First-principles data

compound; space group; functional; result
Sc5BiSb4; Immm, orthorhombic; r²SCAN+rVV10; "elastic stiffness constant C11 123 GPa; elastic stiffness constant C12 24.8 GPa; elastic stiffness constant C13 66.2 GPa; elastic stiffness constant C22 164 GPa; elastic stiffness constant C23 24.7 GPa; elastic stiffness constant C33 122 GPa"
PrNi4B; P6/mmm, hexagonal; DFT-r2SCAN; "elastic stiffness constant C11 264 GPa; elastic stiffness constant C12 109 GPa; elastic stiffness constant C13 104 GPa; elastic stiffness constant C33 291 GPa; elastic stiffness constant C44 67.7 GPa"
ordered YAs0.8P0.2; I4/m, tetragonal; DFT-r2SCAN; elastic stiffness constant C16 17.1 GPa
BaAl2Te2Se2; Cccm, orthorhombic; r²SCAN+rVV10; "elastic stiffness constant C11 75.8 GPa; elastic stiffness constant C12 18.3 GPa; elastic stiffness constant C13 14.2 GPa; elastic stiffness constant C22 43.1 GPa; elastic stiffness constant C23 15.0 GPa; elastic stiffness constant C33 46.0 GPa"
TaCr2Si6; C222, orthorhombic; DFT-r2SCAN; "elastic stiffness constant C44 148 GPa; elastic stiffness constant C55 159 GPa; elastic stiffness constant C66 158 GPa"
KBi(C2O4)2·5H2O; Fdd2, orthorhombic; r²SCAN+rVV10; "elastic stiffness constant C11 59.3 GPa; elastic stiffness constant C12 20.9 GPa; elastic stiffness constant C13 22.4 GPa; elastic stiffness constant C22 61.9 GPa; elastic stiffness constant C23 51.0 GPa; elastic stiffness constant C33 52.1 GPa"
CaWON2; P1; DFT-r2SCAN; "elastic stiffness constant C45 5.9 GPa; elastic stiffness constant C46 -4.2 GPa; elastic stiffness constant C56 -15.7 GPa"
C5H15NO7P2; P-1, triclinic; r²SCAN+rVV10; "elastic stiffness constant C44 13.8 GPa; elastic stiffness constant C55 7.5 GPa; elastic stiffness constant C66 8.8 GPa; elastic stiffness constant C14 -3.5 GPa; elastic stiffness constant C15 3.3 GPa; elastic stiffness constant C16 1.6 GPa"
TiV2S4; C2/m, monoclinic; DFT-r2SCAN; "elastic stiffness constant C44 62.9 GPa; elastic stiffness constant C55 61.5 GPa; elastic stiffness constant C66 59.1 GPa; elastic stiffness constant C15 -8.4 GPa; elastic stiffness constant C25 21.8 GPa; elastic stiffness constant C35 25.7 GPa"
ErTaO4; C2/c; DFT-r2SCAN; elastic stiffness constant C46 -6.5 GPa
Sc7Au3N2; Cmmm, orthorhombic; DFT-r2SCAN; "elastic stiffness constant C11 193 GPa; elastic stiffness constant C12 84.7 GPa; elastic stiffness constant C13 95.1 GPa; elastic stiffness constant C22 169 GPa; elastic stiffness constant C23 97.5 GPa; elastic stiffness constant C33 209 GPa"
Sr2AuZn; Amm2; DFT-r2SCAN; "elastic stiffness constant C44 15.2 GPa; elastic stiffness constant C55 17.3 GPa; elastic stiffness constant C66 14.0 GPa"